{"compound": "4H-SiC", "system": "Mg at the Si position (Mg_Si), 4H polytype, charge 0, spin 1, on the quasi-cubic site of Si, about Cs symmetry, nucleus: Si with 4 C at 1.85 to 1.89 Å, 1.85 Å from the atom with the most spin, mean of 2 alike", "method": "DD-PBE0 on HSE06 geometries", "net spin on the atom (in its Voronoi cell) [electrons]": 0.005}